Formula  Space group  Theory  Surface energy γ [J m⁻²]
dihafnium nitride(101) slab  P4_2/mnm, #136  r2SCAN  2.56